Computed values

| Compound | Symmetry | Case | Functional | Result |
|---|---|---|---|---|
| BeCdSnGeP4 | I-4 | - | r²SCAN | computed energy gap 0.96 eV |
| Sn3GeO8 | Pmmm | +0.5% biaxial strain in the (010) plane | GGA-PBEsol | computed minimum direct band gap 0.625 eV |